Calculated properties

1. cubic BiAlBa$_2$O$_6$ (Fm$\bar{3}$m, No. 225): PBEsol minimum optical phonon frequency ω$_{min}$ at the Γ point (imaginary modes negative) 80.22 cm-1
2. rhombohedral NbBSe (R$\bar{3}$m, No. 166), uniaxially strained by -0.75% along [1$\bar{1}$00]: rVV10 volume 15.4 Å^3/atom
3. cubic PtTi$_3$ (Pm$\bar{3}$n, No. 223), under an applied pressure of 1.5 GPa: SevenNet-0 (machine-learned potential) minimum optical phonon frequency ω$_{min}$ at the Γ point (imaginary modes negative) 72.75 cm-1
4. Al6AsN5 (P31m): HSE06 calculated electronic band gap 3.97 eV
5. InScGaB2N5 (Cm): r2SCAN (remark: without LO-TO splitting) highest phonon wavenumber at q = 0 (without LO–TO splitting) 982 cm-1
6. orthorhombic AlCuSSe (I2$_1$2$_1$2$_1$, No. 24): HSE06 calculated electronic band gap 2.63 eV
7. ZrSi2CGe2 (Imm2): rev-vdW-DF2 (remark: doubtful) electronic DOS in a window of about ±0.2 eV centered on the Fermi energy 0.394 states/eV per atom
8. MgLaScCd (F-43m): SevenNet-0 (machine-learned potential) v$_L$ (polycrystal) 3.631 km/s, shear sound speed (polycrystalline) 1.591 km/s, Debye temperature from elastic constants 179.2 K
9. paramontroseite vanadium dioxide: HSE06 maximum site-projected spin moment 0.890 μB
10. CaAcGaO4 (I4mm): PBEsol E$_{form}$ -2.78 eV per atom
11. monoclinic MgCa$_2$N$_2$ (Cc, No. 9): r2SCAN mass density 2.730 g/cc, average distance from each atom to its closest neighbor 2.185 Å, unit cell dimension a 10.50 Å, b-axis lattice constant 5.823 Å, c lattice constant 6.230 Å, β (conventional cell) 122.2 degrees
12. trigonal Al$_2$In$_2$PN$_3$ (P3m1, No. 156): PET-OMAD-S (machine-learned potential) volume 15.3 Å^3/atom